DFT results

- ordered Ga1.5Al0.5O3 in Cm: PBEsol shortest bond length from Ga to its first coordination sphere 1.834 angstrom, distance from gallium to the furthest atom in its first coordination sphere 2.068 angstrom
- scandium gallium aluminum nitride (ScGa3Al2N6) in Cm: PBE shortest bond length from Ga to its first coordination sphere 1.951 angstrom, distance from gallium to the furthest atom in its first coordination sphere 2.016 angstrom
- cadmium copper gallium oxide (Cd4CuGaO6) in P2/m: PBEsol shortest bond length from Ga to its first coordination sphere 1.899 angstrom, distance from gallium to the furthest atom in its first coordination sphere 1.899 angstrom
- ordered InAl0.5Ga0.5O3 in Cm: PBEsol shortest bond length from Ga to its first coordination sphere 1.830 angstrom, distance from gallium to the furthest atom in its first coordination sphere 1.921 angstrom